Computed values

* In2GeTe in I-42d: DFT (r2SCAN) calculated band gap 0.2 eV